Simulation summary

| compound | symmetry | case | theory | remark | result |
|---|---|---|---|---|---|
| BiSb$_{3}$Te$_{6}$ | P2$_{1}$/m, no. 11 | tellurium-site vacancy (VTe), crystallographic site 2e at (0.57, 0.25, 0.89), synthesis conditions most favoring the defect | r²SCAN+rVV10 with HSE06 band edges | further charges may be stable | formation energy (charge +2, Fermi level at VBM) 0.84 eV; formation energy (charge +1, Fermi level at VBM) 1.20 eV; formation energy (charge 0, Fermi level at VBM) 1.47 eV |
| BaSi$_{7}$P$_{10}$ | P1, no. 1 | silicon on the phosphorus site (SiP), Wyckoff site 1a, (x, y, z) = (0.92, 0.64, 0.17), atomic chemical potentials minimizing the defect formation energy | r²SCAN with HSE06 band edges | further charges may be stable | formation energy (charge +1, Fermi level at VBM) 0.22 eV; formation energy (charge 0, Fermi level at VBM) 1.20 eV; formation energy (charge -1, Fermi level at VBM) 2.03 eV |